Calculated properties

gaseous Mo(CO)4(NMe3) (name: tetracarbonyl(trimethylamine)molybdenum) was studied in G0W0@ωB97X-D3(BJ)//ωB97X-D3(BJ) (remark: not checked against measurements), where its binding energy of occupied level 1 (counted from the highest, with levels of like energy grouped) equals 7.3 eV, its binding energy of occupied level 2 (counted from the highest, with levels of like energy grouped) equals 7.6 eV, its binding energy of occupied level 3 (counted from the highest, with levels of like energy grouped) equals 11.0 eV, its binding energy of occupied level 4 (counted from the highest, with levels of like energy grouped) equals 13.0 eV, its binding energy of occupied level 5 (counted from the highest, with levels of like energy grouped) equals 13.7 eV and its binding energy of occupied level 6 (counted from the highest, with levels of like energy grouped) equals 14.0 eV.

SiH₂I₂* → SiHI₂* + H* on Cl-precovered, Si-terminated Mo₃Si(110) (8.9 Cl/nm²) (1.35 nm² surface supercell) was studied in harmonic transition-state theory on optB88-vdW//rev-vdW-DF2 (remark: the same calculation in rev-vdW-DF2 missed its lab check on clean surfaces' barriers; the barrier may be too high, as the path starts above the reactants' lowest state; the surface itself rearranges; the layer rearranges into a higher form than its reference, and a lower one may exist), where its log10 of the reaction probability per collision from the gas (300 °C, if the layer doesn't block it) equals -24.1.

Within PBEsol on HSE06 geometries, the Fe_{Ga}–Cl_{O} pair in beta-Ga₂O₃ (charge +1, spin 5/2, on the O site with 3 Ga at a mean 1.91 Å and the Ga site with 6 O at a mean 2.00 Å, about C1 symmetry, nucleus: Cl with 2 Ga at 2.27 to 2.40 Å and 1 Fe at 2.40 Å, part of the defect, 2.4 Å from the atom with the most spin) (remark: the isotropic part lacks core polarization; in a test radical the isotropic part was over 25% off the all-electron value) is found to have an isotropic ³⁵Cl hyperfine coupling a of 7.59 MHz and an axial ³⁵Cl hyperfine coupling b (A∥ = a + 2b) of 2.67 MHz.

Within PBE0-D3(BJ) on r2SCAN+rVV10 geometries, the reaction Si-N + HBr → Si-Br + H-N of one molecule with one Si-N bond in amorphous SiBCN network in which 8% of the atoms are hydrogen (simulation cell Si₂₈B₂₄N₅₄C₈H₁₀) (one scissile bond of 1.76 Å picked for a low-energy TS, attacked Si centre bearing 4 N, departing N bearing 1 H and 2 Si at 123° and 123° to the scissile bond) (remark: the glass is a bond-switching model; this glass's gap and easiest reactions may be those of defects) is found to have a computed gap of the cell at Γ (before the molecule comes) of 4.30 eV.

Within r²SCAN, missing In atom near the interface of amorphous HfO₂ with amorphous In₂O₃ (3.0 angstroms inside the In₂O₃ (amorphous) from interface 1) (remark: one site in one model; shallow levels aren't counted; includes a wider rearrangement of the stack; a broken-symmetry spin state) is found to have a stable charge with the Fermi level at the VBM of amorphous In2O3 of 3 e and a stable charge with the Fermi level at the CBM of amorphous In2O3 of -1 e.

a rutile TiO₂ supercell (16 formula units) with 1 In and 1 Ta substituting for Ti atoms (most stable ordering identified (Cm), optimized at zero stress) was studied in LDA (remark: not checked against measurements; the rutile cell can't hold a distortion that may lower it), where its computed band gap equals 1.8 eV.

The reaction AsHC(CH3)3* → AsH* + H* + CH2C(CH3)2(g) (β-hydride elimination; the group's β H atom goes to a surface Ga atom that is two bonds from its site) at a threefold atom at the trench's edge and the dimer atom that it bears (Ga-AsHC(CH3)3 and As-H) on otherwise clean (001) surface of GaAs in the β2(2×4) structure (surface cell area 2.55 nm²) was studied in transition-state theory on HSE06-D3(BJ)//r2SCAN+rVV10 (remark: not checked against measurements; a lower path may exist; the reference surface relaxed to a lower form), where its log10 of the rate constant of crossing the barrier in s⁻¹ (400 °C) equals -6.9, its log10 of the rate constant of crossing the barrier in s⁻¹ (550 °C) equals -3.2 and its log10 of the rate constant of crossing the barrier in s⁻¹ (700 °C) equals -0.6.

Within rev-vdW-DF2, SiH₄(ads) → SiH₃(ads) + H(ads) on MoSi₂(112) (tetragonal, Si termination, Cl precoverage 8.1 nm⁻²) (1.24 nm² surface supercell) (remark: this method missed its lab check on clean surfaces' barriers; the surface itself rearranges; the layer has a lower arrangement that the search missed; the layer rearranges into a higher form than its reference, and a lower one may exist; may include a further rebuilding of the surface; a lower path, on which other bonds change too, may exist) is found to have an activation barrier from the adsorbed reactant of 1.23 eV.

The Ti_{Zr}–Sc_{Zr} pair in baddeleyite (ZrO₂) (charge 0, spin 1/2, about C1 symmetry, nucleus: Sc with 7 O at 2.12 to 2.34 Å, part of the defect, 2.19 Å from the atom with the most spin) was studied in HSE (remark: a lower, rearranged state exists), where its net spin on the atom (in its Voronoi cell) equals -0.007 electrons, its net s spin on the atom (in its PAW sphere) equals -0.001 electrons, its net p spin on the atom (in its PAW sphere) equals -0.002 electrons and its net d spin on the atom (in its PAW sphere) equals -0.008 electrons.

Cr on free-standing pristine 1L 1H-MoS₂ under +6% biaxial strain (tensile) was studied in rev-vdW-DF2 on r2SCAN+rVV10 geometries (remark: not checked against measurements; assumes that the spin changes freely), where its barrier to pass through the sheet from where it lands equals 0.77 eV.

Within r2SCAN+rVV10, Hf₀.₅Zr₀.₅O₂ (polar orthorhombic Pca2₁) doped with Lu on 6.25% of the cation sublattice and charge-balanced by vacancies on 1.56% of O sites (polar-phase (111) in-plane lattice, ε_∥ = -2%, this phase in its lowest-energy epitaxial orientation, single quasirandom Hf₁₅Zr₁₅Lu₂O₆₃ supercell) is found to have a volume per cation site of 33.02 Å³ and a mean in-plane stress (positive if tensile) of -7.9 GPa.

An O atom (bonded to 4 In; 3.99 Å from the defect) at an O vacancy (charge +2; the missing O was bonded to 3 In and 1 Zn; nearest metals In at 2.3 Å, In at 2.5 Å, In at 2.6 Å, In at 2.8 Å and Zn at 2.9 Å) in a-In-Zn-O (cation ratio In:Zn = 2:1) was studied in r²SCAN (remark: such values missed their lab check; a learned potential made the glass; includes a lasting rearrangement of the glass), where its quadrupole coupling C_Q of ¹⁷O equals -3.15 MHz and its field-gradient asymmetry η equals 0.69.

An O atom (bonded to 3 Zn; to 4 Zn without the defect; 1.69 Å from the defect) at interstitial H (charge +1; as a hydroxyl; nearest metals Zn at 2.5 Å, Zn at 2.6 Å, Zn at 2.6 Å, Zn at 2.7 Å and Zn at 2.7 Å) in a-Ga-Zn-O (cation ratio Ga:Zn = 1:5) was studied in r²SCAN (remark: not checked against measurements; a learned potential made the glass; includes a lasting rearrangement of the glass; without the cell's charged background, about 0.2 eV higher per unit of positive charge; with the core hole its sign may differ), where its initial-state O 1s binding-energy shift (relative to its element's mean in the defect-free film) equals -0.17 eV and its initial-state O 1s binding-energy shift (relative to the same atom without the defect) equals -0.20 eV.

W_{Ge} in diamond-cubic Ge in Fd3̄m, No. 227 (spin-polarized, total moment 2 μB at charge state 0 and 1 μB at charge state -1) was studied in HSE06 + one-dimensional multiphonon theory (remark: the spin is unsure; from an extrapolated curve; other routes probably dominate; such values missed their lab check badly, and real capture can be far faster), where its direct multiphonon capture cross-section at 300 K (electron capture at charge 0) equals 1.6e-19 cm², its direct multiphonon capture cross-section at 150 K (electron capture at charge 0) equals 2.9e-19 cm², its direct multiphonon capture cross-section at 450 K (electron capture at charge 0) equals 1.1e-19 cm², its direct multiphonon capture coefficient at 300 K (electron capture at charge 0) equals 4.1e-12 cm³/s and its activation energy of the capture cross-section near 300 K (electron capture at charge 0) equals -0.02 eV.

Mn6 cluster on Al(111) (lowest-energy structure found, unreacted with the surface) was studied in GGA-PBEsol (remark: the same calculation in r2SCAN+rVV10 missed its lab check; a larger cell may hold a lower, longer shape; rests on an intact structure that is metastable against reacting with the surface; a cluster reacted with the surface in this method), where its binding energy per atom against isolated adatoms (positive if bound) equals 0.82 eV, its energy to detach one atom as an isolated adatom equals 1.05 eV, its binding energy per atom against free atoms (positive if bound) equals 3.34 eV, its energy to split into adsorbed clusters of 4 and 2 atoms equals 1.48 eV and its energy to split into adsorbed clusters of 3 and 3 atoms equals 0.99 eV.

The Al_{Si}–Al_{Si} pair in sinoite (Si₂N₂O) (charge 0, C1 symmetry, local vibrational mode: the highest of 2, mainly a stretch of N-Al, in a phonon gap) was studied in HSE06 at r2SCAN's lattice (remark: its lab check passed, but had no case like this), where its harmonic wavenumber equals 776 cm-1.

adsorption of C₂H₆ on fluorinated anatase TiO₂(101) bearing 5.2 terminal and 5.2 bridging F per nm² (molecularly adsorbed at 0.86 per nm²) was studied in r2SCAN+rVV10, where its shortest nonbonded distance from adsorbate H to surface Ti equals 3.47 Å, its largest change in C-H bond length on adsorption equals 0.001 Å and its largest change in C-C bond length on adsorption equals 0.000 Å.

A C atom (in a molecule with no bond to the surface; bonded to 3 H and N; one of 4 alike) of intact adsorbed SiMe2(NMe2)2 on α-cristobalite SiO₂ (101) with silanol number α_OH = 4.9 nm⁻² (single silanols) (areal coverage of 0.61 per square nanometer) was studied in PBEsol ΔSCF on r2SCAN+rVV10 geometries (remark: not checked against measurements), where its core-level C 1s binding-energy shift (relative to C bonded to 3 H and N in gaseous SiMe2(NMe2)2) equals 0.04 eV.

Within HSE06-D3(BJ)//r2SCAN+rVV10, the etch reaction SnF4(s) + 3 H(Me2amd)(g) → SnF(Me2amd)3(g) + 3 HF(g) (Me2amd = N,N'-dimethylacetamidinate) of solid SnF₄ in I4/mmm (remark: only r2SCAN+rVV10 has a lab check's verdict) is found to have an overall reaction energy per atom removed of 1.57 eV.

The band of the Ga-N stretch of NH2 bonded to Ga (4 modes per cell) at the reacting site before the step N-H* + HfCl4 → N-HfCl3* + HCl on GaN(101̄0) passivated with one NH₂ group on every outermost Ga and one H atom on every outermost N (1.0 nm² supercell) was studied in rev-vdW-DF2 (remark: not checked against measurements), where its infrared intensity (per cell, field normal to the surface) equals 58 km/mol.

SiCl₂(CH₃)₂(a) → SiCl₂CH₃(a) + CH₃(a) on the copper (111) surface was studied in RPBE//rev-vdW-DF2, where its energy of the transition state relative to the gas-phase reactant equals 3.07 eV.

An O atom (bonded to 2 In and 1 Zn; 3.73 Å from the defect) at an O vacancy (charge 0; the missing O was bonded to 1 In and 2 Ga; nearest metals In at 1.4 Å, Ga at 1.8 Å, Ga at 2.3 Å, In at 3.5 Å and In at 3.5 Å) in amorphous oxide with a metal composition of In:Ga:Zn = 3:1:1 was studied in r²SCAN (remark: such values missed their lab check; a learned potential made the glass; it may ionize in a larger cell), where its quadrupole coupling C_Q of ¹⁷O equals 5.31 MHz and its field-gradient asymmetry η equals 0.09.

Within GGA-PBEsol, Ag at the Σ11 (113)[1-10] symmetric tilt grain boundary in fcc Rh (1.19 solute atoms per nm²) (remark: the same calculation in r2SCAN missed its lab check) is found to have a segregation energy from its most stable site in bulk Rh (negative if bound) (most stable site) of -0.35 eV.

Within r²SCAN, an O atom (bonded to 3 In; 3.09 Å from the defect) at an O vacancy (charge +2; the missing O was bonded to 1 In and 2 Ga; nearest metals In at 1.9 Å, Ga at 2.5 Å, Ga at 2.6 Å, Ga at 3.0 Å and Ga at 3.3 Å) in amorphous oxide with a metal composition of In:Ga:Zn = 2:3:1 (remark: such values missed their lab check; a learned potential made the glass) is found to have a quadrupole coupling C_Q of ¹⁷O of -4.78 MHz and a field-gradient asymmetry η of 0.69.

Within RPBE//rev-vdW-DF2, the reaction (CH3)3CNH2* → CH3C(CH2)(CH3)NH2* + H* on Ru(0001) precovered with 1.9 chd per nm² (1.59 nm² cell, chd: 1,3-cyclohexadiene) (remark: the clean surface's cell may differ in width) is found to have an energy of the transition state less that on the clean surface, both relative to the gas of 0.69 eV.

The reaction N-H* + Ti(NMe2)4 → N-Ti(NMe2)3* + HNMe2 (first ligand exchange) on AlN(101̄0) with every surface Al capped by one NH₂ and every surface N by one H (0.93 nm² surface cell) was studied in r2SCAN+rVV10 (remark: this method missed its lab check on barriers; other bonds change too), where its activation barrier (from the adsorbed state) equals 0.56 eV, its transition-state energy (relative to the separated reactants) equals -0.34 eV and its reverse barrier (from an intermediate) equals 0.31 eV.

an O vacancy near the a-Al₂O₃/ZnO(112̄0) interface (5.5 Å into the ZnO from interface 1, total charge 0, reaction: the O vacancy + H2 → 2 H on its cations) was studied in HISS (remark: one path at one site in one model; not checked against measurements), where its energy of the initial state relative to the neutral site alone and H2 in the gas equals 1.83 eV, its energy of the transition state relative to the neutral site alone and H2 in the gas equals 2.36 eV and its energy of the final state relative to the neutral site alone and H2 in the gas equals 0.50 eV.

An O atom (neighbours Ga at 1.95 Å (which has 4 O), Zn at 2.07 Å (3 O), Zn at 2.09 Å (5 O), In at 2.11 Å (4 O); 2.42 Å from the defect) at an O vacancy (charge 0; the missing O was bonded to 1 In, 1 Ga and 1 Zn; nearest metals Ga at 1.6 Å, Zn at 1.8 Å, In at 2.5 Å, Zn at 3.2 Å and Ga at 3.3 Å) in amorphous oxide with a metal composition of In:Ga:Zn = 1:2:1 was studied in HSE06 ΔSCF on r2SCAN geometries (remark: not checked against measurements; a learned potential made the glass), where its core-level O 1s binding-energy shift (relative to its element's mean in the defect-free film) equals 0.14 eV.

Within r²SCAN, Mg on Si's site next to Si on N's site in β-Si3N4 in P63/m (charge -1, C1 symmetry, local vibrational mode: the 3rd highest of 6, mostly of atoms other than the defect's Mg) (remark: the structure may be metastable in r2SCAN; may lie within the host's longitudinal optical band) is found to have a share of the mode's kinetic energy (on an N 1.92 Å from the defect's Mg, the higher in share of 2 such) of 0.64 and a share of the mode's kinetic energy (on an N 1.92 Å from the defect's Mg, the lower in share of 2 such) of 0.10.

Within DD-r2SCAN, Pt on Si's site next to S on Si's site in diamond cubic Si in Fd-3m (in its lowest form at each charge) is found to have a transition level above valence band (+2/+1) of 0.26 eV, a pressure coefficient of the transition level's height above the valence band (+2/+1) of -3 meV/GPa and a pressure coefficient of the transition level's depth below the conduction band (+2/+1) of -14 meV/GPa.

The Ta_{Hf}–Al_{Hf} pair in ordered Hf₀.₅Zr₀.₅O₂ in Pc, No. 7 (polar orthorhombic phase, Hf and Zr in alternate (001) planes, charge +1, spin 1/2, about C1 symmetry, nucleus: Hf with 7 O at 2.02 to 2.47 Å, 2.47 Å from the atom with the most spin) was studied in PBEsol on HSE06 geometries (remark: the isotropic part lacks core polarization), where its isotropic ¹⁷⁷Hf hyperfine coupling a equals -8.41 MHz and its axial ¹⁷⁷Hf hyperfine coupling b (A∥ = a + 2b) equals 0.38 MHz.

The V_{C}–O_{C} pair in C in Fd3̄m, No. 227 (charge +1, spin 1/2, about Cs symmetry, nucleus: C with 4 C at 1.53 to 1.55 Å, 2.42 Å from the atom with the most spin, mean of 2 alike, the higher in isotropic coupling's size of 2 such) was studied in DD-PBE0 on HSE06 geometries (remark: may be spin-contaminated), where its isotropic ¹³C hyperfine coupling a equals 28.9 MHz, its axial ¹³C hyperfine coupling b (A∥ = a + 2b) equals 4.61 MHz and its net spin on the atom (in its Voronoi cell) equals 0.036 electrons.